Simulation summary

r2SCAN-D4/SMD//B3LYP-D4 gives Sn-O bond breaking by H3PO4(aq) in SnO2 modeled as a Sn(OH)2F-OSn(OH)3 cluster (3 additional explicit water molecules, 1 M etchant, pathway in which the metal first binds the incoming group) (remark: this method missed its lab check; includes the metal's uptake of water; the metal may hold too few waters; forms with a further bridge, which can be much lower, were left out) a Gibbs energy of the reactant complex relative to the separated reactants (25 °C) of -108.7 kJ/mol, a Gibbs energy of the first transition state relative to the separated reactants (Sn-O forms and H transfer, 25 °C) of -99.6 kJ/mol, a Gibbs energy of the intermediate relative to the separated reactants (with the bond whole and a new group other than water on the metal, 25 °C) of -148.9 kJ/mol and a Gibbs energy of the product complex relative to the separated reactants (25 °C) of -119.9 kJ/mol.
ωB97M-V/SMD//B3LYP-D4 gives Si-O bond cleavage in Si(CH2NH2)(OH)2-OSiH3 by OH⁻ in water (cluster model of a low-k film or silane monolayer) (3 additional explicit water molecules, 1 M etchant, associative mechanism) (remark: this method missed its lab check) a Gibbs energy of the reactant complex relative to the separated reactants (25 °C) of -17.9 kJ/mol, a Gibbs energy of the first transition state relative to the separated reactants (Si-O forms and H transfer, 25 °C) of 42.2 kJ/mol, a Gibbs energy of the intermediate relative to the separated reactants (adduct, 25 °C) of 9.1 kJ/mol, a Gibbs energy of the second transition state relative to the separated reactants (Si-O breaks, 25 °C) of 26.9 kJ/mol and a Gibbs energy of the product complex relative to the separated reactants (25 °C) of -6.8 kJ/mol.